{"formula": "amorphous In-Ga mixed oxide with a molar In-to-Ga ratio of 3:1", "case": "In atom (with a share of the trapped electrons; neighbours O at 2.14, 2.17, 2.19 and 2.22 Å; nearest metal In at 2.71 Å; 3.7 Å from the defect) at an O vacancy holding one H (charge -1; as H on metal; the missing O was bonded to 2 In and 2 Ga; nearest metals Ga at 2.0 Å, In at 2.2 Å, In at 2.4 Å, Ga at 2.5 Å and Ga at 3.3 Å)", "xc": "HSE06 on r²SCAN geometries", "remark": "such values missed their lab check, which had only other elements; a learned potential made the glass; it may ionize in a larger cell; metals trap two of the electrons, and in HSE06 such forms are almost never as stable as charge +1; includes a lasting rearrangement of the glass; the sign means little, as η is near 1", "C_Q(¹¹⁵In) [MHz]": -241, "electric field gradient asymmetry parameter": 0.98}
{"formula": "wurtzite GaN containing 33.3 at.% lutetium relative to total cations", "case": "zero pressure, single Ga32Lu16N48 SQS realization, uniform (no nucleation or domain walls) switching through the layered hexagonal structure", "xc": "GGA-PBEsol", "remark": "the same calculation in r2SCAN+rVV10 missed its lab check; real films switch at far lower fields", "intrinsic coercive field from the maximum slope of the switching path, forward [MV/cm]": 20.4, "ideal coercive field from the steepest point of the switching energy profile, backward [MV/cm]": 20.5}
{"formula": "baddeleyite-type hafnium oxide", "case": "complex of an interstitial nitrogen atom and an interstitial nitrogen atom, charge -2, on the O site with 3 Hf at 2.04 to 2.14 Å, atom: O with 4 Hf at 2.10 to 2.57 Å, 2 N at 2.31 to 2.65 Å and 3 O at 2.39 to 2.56 Å, part of the defect", "xc": "HSE06 ΔSCF on r²SCAN geometries", "remark": "such values missed their lab check", "O 1s BE shift referenced to the mean over O sites in the pristine host [eV]": -1.45}
{"formula": "one tin atom incorporated on the cobalt sublattice of CoAl at 4.1 Å below the Al/Co-terminated (110) face", "xc": "RPBE on rescaled rev-vdW-DF2 geometries", "remark": "the same calculation in rev-vdW-DF2 missed its lab check on pure metals", "substitution energy (Sn taken from solid α-Sn, Co returned to ferromagnetic solid Co) [eV]": 3.90}